Within r2SCAN on HSE06 geometries, an Au–Sn defect pair (Au_Si–Sn_Si) in c-elemental silicon (charge 0, spin 1/2, about Cs symmetry, nucleus: Si with 3 Si at 2.32 to 2.37 Å and 1 Au at 2.40 Å, with the most spin, mean of 2 alike) (remark: the isotropic part lacks core polarization) is found to have an isotropic hyperfine constant a(²⁹Si) of -89.8 MHz and a silicon-29 dipolar hyperfine coupling constant (A∥ − A_iso)/2 of -22.5 MHz.